DFT results

PBE+U gives ReGdBa2O6 (space group Fm-3m) a lattice constant a of 8.516 Å.